When a Zn atom (bonded to 4 O; 3.40 Å from the defect) at interstitial H (charge -1; as H on metal; nearest metals In at 1.9 Å, In at 2.0 Å, In at 2.7 Å, Zn at 2.9 Å and In at 3.2 Å) in amorphous phase of In-Ga-Zn-O with 3:1:1 cation stoichiometry is calculated with r2SCAN (remark: such values missed their lab check; a learned potential made the glass; usually not the lowest form at this charge; includes a lasting rearrangement of the glass), the zinc-67 quadrupolar coupling C_Q is 31.8 MHz and the η (EFG) is 0.49.
We ran transition-state theory on optB88-vdW//r2SCAN+rVV10 on the reaction O-[C5H13O2Si]* + MoOCl4 → O-MoOCl3* + [C5H13O2Si]Cl at a full inhibitor layer of trimethoxy(propyl)silane (bound by Si(nPr)(OMe)3 + H* → SiC5H13O2* + CH4O; 2.8 per nm²) on amorphous SiO2 with 4.1 OH per nm² (1.45 nm² cell, gas at 10 Pa) (remark: not checked against measurements; one patch of a glass that a learned potential made; the slab has a lower form; with estimated vibrations) and found that its lg(r_net / s⁻¹) per site, competing pathways excluded, T = 250 °C is -13.2, its lg(r_net / s⁻¹) per site, competing pathways excluded, T = 400 °C is -10.5 and its lg(r_net / s⁻¹) per site, competing pathways excluded, T = 550 °C is -8.8.
When a Ga atom (bonded to 4 O; 3.92 Å from the defect) at an O vacancy holding one H (charge -1; as H on metal; the missing O was bonded to 1 In and 2 Zn; nearest metals Zn at 1.9 Å, In at 2.2 Å, Zn at 2.4 Å, Ga at 3.0 Å and Zn at 3.5 Å) in amorphous InGaZnO4 is calculated with LAK on r2SCAN geometries (remark: such values missed their lab check; a learned potential made the glass; metals trap two of the electrons, and in HSE06 such forms are almost never as stable as charge +1), the gallium-71 quadrupolar coupling C_Q is 15.8 MHz.
When 6-layer MoS2 with AbA BcB AbA BcB AbA BcB stacking (sites lettered from the bottom, anions in capitals) is calculated with HSE06 on r2SCAN+rVV10 geometries (remark: not checked against measurements), the site-averaged electrostatic potential difference φ_2 − φ_1 (layers indexed bottom to top) is -42.0 mV, the site-averaged electrostatic potential difference φ_3 − φ_2 (layers indexed bottom to top) is 50.0 mV, the site-averaged electrostatic potential difference φ_4 − φ_3 (layers indexed bottom to top) is -50.0 mV, the site-averaged electrostatic potential difference φ_5 − φ_4 (layers indexed bottom to top) is 49.3 mV and the site-averaged electrostatic potential difference φ_6 − φ_5 (layers indexed bottom to top) is -55.6 mV.
When the etch step (*N)2(*NH)Si(NH2) + H2O(g) → (*N)(*NH)Si(NH2)(OH) + *NH (H2O breaking the Si-N back bond (to *N)) on amorphous Si3N4 with 4.3 NH2 and 4.3 NH per nm² (at the Si that starts bonded to N at 1.71, N at 1.71, N at 1.81 and N at 1.85 Å, whose 1.85 Å bond breaks, 1.16 nm² cell) is calculated with r2SCAN+rVV10 (remark: its edge-sharing tetrahedra may be unusually reactive; one patch of a glass that a learned potential made; one site of one small amorphous model; the surface is metastable, as it has a lower form), the outward supercell dipole with surface-bound products minus that of the starting surface is -0.27 e Å.
When single Ru atom on freestanding pristine monolayer 1H-NbS2 (at the transition state for passing through) is calculated with rev-vdW-DF2, the structural deformation energy of the sheet is 4.81 eV.
When an adlayer of CH3O on Mo(321) (1.11 nm² cell) is calculated with optB88-vdW//rev-vdW-DF2 (remark: the surface itself rearranges; at best metastable in rev-vdW-DF2; a forced packing, past saturation), the adlayer formation energy per adsorbate at 14.4 nm⁻², from CH4(g), H2O(g) and H2(g) is 0.55 eV.
When a free-standing (001) film of 6 cation layers cut from polar orthorhombic (Pca21) Hf0.5Zr0.5O2 (polar axis c, Hf and Zr in alternate planes, at +3% biaxial strain, bare, faces named by its polarization as cut) is calculated with r2SCAN+rVV10 (remark: not checked against measurements; the film left that phase as it relaxed, and what it became depends on the search), the excess stress per surface in the direction of the 5.19 Å cell edge (positive values tensile) is -7.57 N/m, the surface excess stress per side of the slab, at right angles to the 5.19 Å cell axis (negative if compressive) is -3.47 N/m and the magnitude of the shear component of the excess stress per face along the 5.19 Å axis is 0.06 N/m.
When a reaction intermediate of MoO2I2 + AlH3 → MoH(O)2I + AlH2I (ligand exchange, gas phase) (singlet, with both the old and the new bonds) is calculated with PW6B95-D3(BJ)//ωB97X-D3(BJ) (remark: not checked against measurements), the enthalpy relative to the separated reactants at 298 K is -84.8 kJ/mol.
We ran one-shot HSE06 on r2SCAN+rVV10 orbitals and geometries on an unsupported 3-cation-layer HfO2 (-111) slab cleaved from the monoclinic P21/c phase (with 4 H2O taken up on each face per 44 Å² cell) (remark: this method missed its lab check; some molecules are loosely bound and turn easily; sensitive to the arrangement of H; the k-mesh can miss a band edge) and found that its ionisation energy I from bulk E_v at the face with higher E_vac is 6.21 eV and its ionization energy from the bulk VBM at the surface with the lower vacuum level is 6.17 eV.
When the BCC Mo(110) to CsCl-type OsSi(110) contact (listed from the bottom up, matched at 11:6 surface cells, strained by up to 1.4%, each crystal's close-packed rows turned from the last one's by 9°) is calculated with r2SCAN (remark: an idealized interface), the interlayer spacing between the lower Mo and the upper OsSi is 2.30 Å, the shortest Mo-Si distance between the lower Mo and the upper OsSi is 2.47 Å and the shortest Mo-Os distance between the lower Mo and the upper OsSi is 2.57 Å.
We ran DD-r2SCAN on In on Sn's site in rutile SnO2 (P42/mnm) (in its lowest form at each charge) (remark: not checked against measurements) and found that its relaxation volume for q = +1, E_F at the VBM is 6.7 Å3 and its relaxation volume in charge state +1 with the Fermi level at the conduction band minimum is 15.3 Å3.
We ran r2SCAN+rVV10//rev-vdW-DF2 on CH3CH(CH3)CH2CH(CH3)CH3(a) → CH3CH(CH3)CH2C(CH3)CH3(a) + H(a) on the Ru(10-11) facet (remark: the same calculation in rev-vdW-DF2 missed its lab check) and found that its activation energy from the adsorbed reactant is 0.72 eV and its E_a,app (from the gas-phase reactant) is -0.34 eV.
We ran r2SCAN with HSE06 band edges on Ga at the Al position (Ga_{Al}) in YAG (YAG) (on the 24d site with 4 O neighbours at a mean 1.77 Å, with the pure elements as reservoirs) (remark: not checked against measurements) and found that its defect formation energy E^f for a mid-gap Fermi level is 2.98 eV and its stable charge state q at midgap E_F is 0.00 e.
We ran transition-state theory on r2SCAN+rVV10 on MoO2Cl2 adsorbed on a full inhibitor layer of pyridine (bound by pyridine → C5H4N* + ½ H2; 4.7 per nm²), less one molecule per cell, on Cu (111), bare (1.48 nm² cell) (remark: not checked against measurements; the inhibitors move aside, over an unknown barrier; with estimated vibrations) and found that its Arrhenius parameter E_a of molecular desorption at 400 °C is 1.58 eV, its log10 of the pre-exponential for desorption of the adsorbed molecule without reaction, in s⁻¹, at 400 °C is 17.4, its log10 k_des (k_des in s⁻¹) for desorption of the intact molecule at 250 °C is 2.2, its log10 k_des (k_des in s⁻¹) for desorption of the intact molecule at 400 °C is 5.6 and its log10 k_des (k_des in s⁻¹) for desorption of the intact molecule at 550 °C is 7.7.
We ran r2SCAN ΔSCF on r2SCAN+rVV10 geometries on a C atom (in C3H9Si; bonded to 3 H and Si; one of 3 alike) of the adsorbed product of the step O-H* + SiMe3(NMe2) → O-SiMe3* + HNMe2 on α-Al2O3(1-102) after hydroxylation, with 4.1 OH/nm² in terminal and 4.1 OH/nm² in bridging positions (coverage 0.82 per nm²) (remark: its lab check passed, but had no case like this; the product may have lower forms) and found that its E_B(C 1s) (adsorbate-free surface E_vac = 0, calibrated to one experimental line) is 288.72 eV.
We ran HSE06-D3//r2SCAN+rVV10 on SiMe3(OMe) adsorbed on bare Si(100), with buckled dimers (p(2×2)) (coverage 0.85 per nm², reacted: split into SiC3H9O (on Si) and CH3 (on Si), 1 C-O bond opened) (remark: the same calculation in r2SCAN+rVV10 missed its lab check; other products may be lower) and found that its reactive adsorption energy from the gas (negative if exothermic) is -4.33 eV.
We ran LAK ΔSCF on r2SCAN geometries on the nearest metal to an H on metal at an O vacancy holding one H (charge +1) in amorphous In-Ga-Zn oxide (In:Ga:Zn = 3:1:2) (remark: not checked against measurements; a learned potential made the glass; without the cell's charged background, about 0.2 eV higher per unit of positive charge; some sites aren't minima in HSE06; some sites include a lasting rearrangement of the glass) and found that its site-averaged In 3d CLS (9 In sites, site BE minus mean In BE in the defect-free film) is 0.15 eV, its In 3d XPS binding-energy shift from the element's average in the defect-free film (lowest of 9 sites occupied by In) is -0.15 eV, its highest In 3d core-level shift among 9 In sites, relative to the mean In 3d binding energy of the defect-free film is 0.46 eV, its mean In 3d binding-energy shift of the 6 sites coordinated by 4 O and 1 H, referenced to the mean for In in the defect-free film is 0.14 eV and its mean In 3d binding-energy shift of the 3 sites coordinated by 5 O and 1 H, referenced to the mean for In in the defect-free film is 0.15 eV.
We ran r2SCAN + T-matrix and Boltzmann transport on Ti at the Al position (Ti_{Al}) in wurtzite aluminum nitride (P6_3mc) (charge +1, no free-carrier scattering, 1e20 defects/cm³, averaged over directions) (remark: this method missed its lab check on dopants that give free carriers) and found that its κ_lat at 300 K with the defects modeled as pure mass disorder is 259 W/mK.
When D022 VAl3 (I4/mmm) is calculated with RPBE//rev-vdW-DF2 (remark: not checked against measurements), the harmonic-level free energy change on formation from the elements at 200 °C is -0.242 eV atom⁻¹, the harmonic-level free energy change on formation from the elements at 300 °C is -0.234 eV atom⁻¹ and the harmonic-level free energy change on formation from the elements at 400 °C is -0.226 eV atom⁻¹.
We ran r2SCAN with HSE06 band edges on interstitial Mo in GeSi3 (P-4m2) (an ordered alloy, in the growth that favours it most, with chemical potentials relative to the elements of -1.41 eV for Mo) (remark: a lower state may be missing; not converged with the cell's size; not checked against measurements) and found that its formation energy E_f of the defect with charge -1 for a Fermi level at the top of the valence band is 5.12 eV.
We ran unimolecular rate theory on CCSD(T)//PBE0-D3(BJ) on gaseous TaI3 (10 Pa in 100 Pa of N2) (remark: the same calculation in ωB97M-V missed its lab check on main-group rates; a ground state's spin is unsure) and found that its log10 of the upper limit to the total single-step unimolecular decomposition rate in s⁻¹ at 100 °C is -29.9, its log10 of the upper limit to the total single-step unimolecular decomposition rate in s⁻¹ at 200 °C is -21.0, its log10 of the upper limit to the total single-step unimolecular decomposition rate in s⁻¹ at 300 °C is -15.3 and its log10 of the upper limit to the total single-step unimolecular decomposition rate in s⁻¹ at 400 °C is -11.3.
We ran r2SCAN on an O vacancy with added NH near the interface of Si4O5N2 on Si(001) (0.3 Å into the amorphous Si4O5N2 from interface 1) (remark: one site in one model; one charge is only metastable; the passivant doesn't stay bonded at the defect; the same calculation in HSE06 missed its lab check) and found that its trap energy E_T − E_V for the 0/-1 transition, referenced to the Si valence band is 3.30 eV.
When gaseous CNMe (name: methyl isocyanide) is calculated with PBE0-D3(BJ)//ωB97X-D3(BJ) (remark: not checked against measurements; the ion is at best metastable; a dipole-bound anion wouldn't show in this basis), the adiabatic electron affinity for forming the anion as weakly bound fragments is -0.32 eV.
We ran r2SCAN+rVV10 on polar orthorhombic (Pca21) ZrO2 with Si on 6.25% of the cation sites ((001) film at -2% biaxial strain, one quasi-random Zr30Si2O64 cell, uniform polarization reversal through the tetragonal structure) and found that its average anion displacement relative to the cations is 0.516 Å and its effective charge per anion over the polarization reversal path is -2.01 e.